Calculated properties

We ran HSE06 on Sn on Ga's site next to a vacancy of Ga in zinc-blende GaAs (F-43m) (charge -1, spin 1/2, about C1 symmetry, nucleus: As with 3 Ga at 2.42 to 2.45 Å, 3.65 Å from the atom with the most spin) (remark: probably depends on the cell's size; sensitive to the k-mesh) and found that its ⁷⁵As NQCC is -48.2 MHz, its nuclear quadrupole coupling asymmetry η is 0.16, its integrated spin magnetization in the atom's Voronoi volume is 0.054 electrons, its spin-up minus spin-down s occupation in the atom's PAW sphere is 0.005 electrons, its integrated p spin density inside the atomic PAW sphere is 0.027 electrons and its atomic d spin population ρd (PAW sphere) is 0.001 electrons.